* amorphous InGaZnO4, O atom (bonded to 2 In and 1 Ga; 3.38 Å from the defect) at interstitial H (charge -1; as H on metal; nearest metals In at 1.9 Å, In at 1.9 Å, Ga at 2.8 Å, Ga at 2.8 Å and Zn at 3.2 Å): LAK on r2SCAN geometries (remark: such values missed their lab check; a learned potential made the glass; usually not the lowest form at this charge; includes a lasting rearrangement of the glass) quadrupole coupling C_Q of ¹⁷O 3.93 MHz